1. AgTlTe₂ in I4̄m2: r²SCAN mean density of states in a window of roughly ±0.2 eV centred on EF 0.360 states/eV per atom, mean Fermi speed 8.524 10⁵ m/s
2. ordered Cd₀.₅Mg₀.₅SnO₂ in Pmm2, at a pressure of 6 GPa: DFT-LDA mean density of states in a window of roughly ±0.2 eV centred on EF 0.113 states/eV per atom
3. hafnium nitride in P6₃/mmc, +1.2% uniaxial strain parallel to [0001]: GGA-PBE mean density of states in a window of roughly ±0.2 eV centred on EF 0.275 states/eV per atom, elastic strain energy 2.562 meV per atom, uniaxial stress (+ tensile, − compressive) 5.933 GPa
4. ZrPtSe₄ in P3̄m1: optB88-vdW mean density of states in a window of roughly ±0.2 eV centred on EF 0.153 states/eV per atom
5. LaIrGe in I41md, on the lattice of LaAlGe: vdW-DF-cx mean density of states in a window of roughly ±0.2 eV centred on EF 0.678 states/eV per atom
6. holmium bismuthide in Fm3̄m: GGA-PBEsol (remark: doubtful) mean density of states in a window of roughly ±0.2 eV centred on EF 2.719 states/eV per atom, mean Fermi speed 1.168 10⁵ m/s
7. NiCu₂Ti in F4̄3m: GGA-PBEsol mean density of states in a window of roughly ±0.2 eV centred on EF 0.870 states/eV per atom, mean Fermi speed 3.225 10⁵ m/s
8. Co₂PdPtCu₄ in P4mm: LAK mean density of states in a window of roughly ±0.2 eV centred on EF 0.668 states/eV per atom, spin polarization ratio near the Fermi energy -57.45 %, max. atomic spin moment ms 2.188 Bohr magnetons
9. Ta₃SeS₅, 2D form: GGA-PBEsol mean density of states in a window of roughly ±0.2 eV centred on EF 0.456 states/eV per atom
10. Ti₂TaPd₃Si₃ in Amm2, under +4.5% shear between [010] and [100]: GGA-PBEsol mean density of states in a window of roughly ±0.2 eV centred on EF 0.487 states/eV per atom, elastic strain energy 11.68 meV per atom, shearing stress 5.661 GPa
11. PbSiGe₂ in P4̄m2, (001) in-plane biaxial strain of -1%: rSCAN mean density of states in a window of roughly ±0.2 eV centred on EF 0.062 states/eV per atom
12. Li₃PAs₂Cl₂ in Fmm2, at a pressure of 3 GPa: GGA-PBEsol (remark: doubtful) mean density of states in a window of roughly ±0.2 eV centred on EF 0.159 states/eV per atom
13. Ti₂MoPt in Fm3̄m: r²SCAN mean density of states in a window of roughly ±0.2 eV centred on EF 0.306 states/eV per atom, mean Fermi speed 3.529 10⁵ m/s
14. K₂TiTeO₆ in Amm2: r²SCAN mean density of states in a window of roughly ±0.2 eV centred on EF 0.049 states/eV per atom
15. CrW₃CN₃ in P3m1: WC mean density of states in a window of roughly ±0.2 eV centred on EF 0.470 states/eV per atom
16. TaWSSe₃ in P3m1: DFT-LDA mean density of states in a window of roughly ±0.2 eV centred on EF 0.448 states/eV per atom
17. CdPbPCl in P3m1: rev-vdW-DF2 mean density of states in a window of roughly ±0.2 eV centred on EF 0.256 states/eV per atom
18. TiMoTe4 in P-6m2, +2.4% biaxial strain in the (0001) plane, other dimensions held: rVV10 mean density of states in a window of roughly ±0.2 eV centred on EF 0.321 states/eV per atom, elastic strain energy 11.30 meV per atom, mean biaxial stress (tension positive) 2.734 GPa
19. CdIn₂SnO₆ in P6̄m2: DFT-LDA mean density of states in a window of roughly ±0.2 eV centred on EF 0.097 states/eV per atom
20. Hf2Ta3N5 in R-3m: revPBE (remark: doubtful) mean density of states in a window of roughly ±0.2 eV centred on EF 0.363 states/eV per atom
21. LaAg in Pm3̄m: GGA-PBE mean density of states in a window of roughly ±0.2 eV centred on EF 1.063 states/eV per atom, mean Fermi speed 4.538 10⁵ m/s
22. Ir₂PtCuAl₄ in Pm, -1% uniaxial strain parallel to [100]: GGA-PBE mean density of states in a window of roughly ±0.2 eV centred on EF 0.460 states/eV per atom, elastic strain energy 0.781 meV per atom, uniaxial stress (+ tensile, − compressive) -1.723 GPa
23. ScNbPt₂ in Amm2: GGA-PBEsol mean density of states in a window of roughly ±0.2 eV centred on EF 0.674 states/eV per atom, mean Fermi speed 3.203 10⁵ m/s
24. HfTaTi2Si4 in Pmmm: optB88-vdW mean density of states in a window of roughly ±0.2 eV centred on EF 0.542 states/eV per atom
25. MnNiP in P6̄2m: RPBE mean density of states in a window of roughly ±0.2 eV centred on EF 0.671 states/eV per atom, spin polarization ratio near the Fermi energy -43.52 %, max. atomic spin moment ms 2.459 Bohr magnetons
26. IrCuAl₂ in P4/mmm, (100) in-plane biaxial strain of -2%: r²SCAN mean density of states in a window of roughly ±0.2 eV centred on EF 0.288 states/eV per atom
27. IrCoGeSi in P2₁, -1.5% uniaxial strain parallel to [100]: LAK (remark: doubtful) mean density of states in a window of roughly ±0.2 eV centred on EF 0.206 states/eV per atom
28. IrCoNi₂Si₄ in Pm, (001) in-plane biaxial strain of +3%: BLYP mean density of states in a window of roughly ±0.2 eV centred on EF 0.383 states/eV per atom
29. CrMn₅GaGe in Amm2, under +3.6% shear between [001] and [010]: GGA-PBEsol (remark: doubtful) mean density of states in a window of roughly ±0.2 eV centred on EF 1.007 states/eV per atom, spin polarization ratio near the Fermi energy 25.83 %, max. atomic spin moment ms 1.590 Bohr magnetons, elastic strain energy 3.320 meV per atom, shearing stress 2.579 GPa
30. ordered W₀.₅Mo₀.₅PBr in P6̄m2: r2SCAN+rVV10 mean density of states in a window of roughly ±0.2 eV centred on EF 0.925 states/eV per atom
31. HfNbCN in R3m: r²SCAN mean density of states in a window of roughly ±0.2 eV centred on EF 0.324 states/eV per atom, mean Fermi speed 6.781 10⁵ m/s
32. TaMoCuAl₅ in P4/mmm, (001) in-plane biaxial strain of -2%: GGA-PBEsol mean density of states in a window of roughly ±0.2 eV centred on EF 0.336 states/eV per atom, elastic strain energy 13.52 meV per atom, mean biaxial stress (tension positive) -7.629 GPa